Computed values

When ligand dissociation Ir(CF3C(O)CC(CF3)O)(CO)2* → Ir(CO)2* + CF3C(O)CC(CF3)O* on the (211) facet of Ir is calculated with harmonic transition-state theory on optB88-vdW//rev-vdW-DF2 (remark: the same calculation in rev-vdW-DF2 missed its lab check on barriers), the log10 of the forward rate constant in s⁻¹ (200 °C) is 11.8, the log10 of the forward rate constant in s⁻¹ (300 °C) is 11.9, the log10 of the forward rate constant in s⁻¹ (400 °C) is 12.0 and the log10 of the backward rate constant in s⁻¹ (300 °C, per site at unit coverages) is 3.5.

When the Ni(CO)/NiSi(111) adsorption system (Ni/Si-terminated, precovered with 13.0 Si atoms nm⁻²) (simulation cell of 1.16 nm² in the surface plane) is calculated with optB88-vdW//rev-vdW-DF2 (remark: the same calculation in rev-vdW-DF2 missed its lab check on clean surfaces), the formation energy (against Ni(s), CH4(g), H2O(g) and H2(g)) is 1.03 eV and the change in adsorption energy from the clean surface (positive if weaker) is 0.69 eV.

We ran DFT-HSE06 on a-In-Ga-Zn-O with an In:Ga:Zn atomic ratio of 1:1:4 (remark: a learned potential made the glass) and found that its share of the highest filled state on In is 1 %, its share of the highest filled state on Ga is 1 %, its share of the highest filled state on Zn is 19 % and its share of the highest filled state on O is 80 %.

When the reaction O(surface) + Br2(g) → 2 Br(surface) + 1/2 O2(g) on originally adsorbate-free amorphous InGaZnO4 following oxygen-to-bromine exchange (0.9 O removed per nm², 2 Br added per O removed) (lateral cell area of 1.16 nm²) is calculated with HSE06//r2SCAN+rVV10 (remark: not checked against measurements; one patch of a glass that a learned potential made), the mean reaction energy (from zero up to this coverage) is -1.64 eV.